We ran r2SCAN+rVV10 on a free-standing (001) film of 6 cation layers cut from polar orthorhombic (Pca21) Hf0.5Zr0.5O2 (polar axis c, Hf and Zr in alternate planes, with 1 × (O replaced by N on the positive face and H⁺ added on the negative face) per 26 Å² cell) (remark: not checked against measurements) and found that its mean cation Bader charge in cation layer 1 (counted from the polarization's positive face) is 2.54 e, its mean cation Bader charge in cation layer 2 (counted from the polarization's positive face) is 2.60 e, its mean cation Bader charge in cation layer 3 (counted from the polarization's positive face) is 2.67 e, its mean cation Bader charge in cation layer 4 (counted from the polarization's positive face) is 2.67 e, its mean cation Bader charge in cation layer 5 (counted from the polarization's positive face) is 2.67 e and its mean cation Bader charge in cation layer 6 (counted from the polarization's positive face) is 2.62 e.
We ran HSE06 on Re on Sn's site in alpha-SnO [P4/nmm] and found that its distance from the Re atom to its nearest neighbour, O (charge +1) is 1.99 Å, its displacement of the Re atom from the lattice site (charge +1) is 0.60 Å, its distance from the Re atom to its nearest neighbour, O (charge 0) is 2.00 Å and its displacement of the Re atom from the lattice site (charge 0) is 0.65 Å.